DFT results

Q: What does RPBE give for a single Mo adatom on Cu(100) with In in a quarter of its top layer (remark: the same calculation in r2SCAN+rVV10 missed its lab check on metal adatoms; the adatom is metastable, as it's lower once it enters or rearranges the surface; the adatom is partly embedded, or the surface buckles under it; functionals disagree on its spin; the added element's arrangement is assumed)?
A: The ΔE_ads from the free atom (negative = exothermic) is -2.079 eV.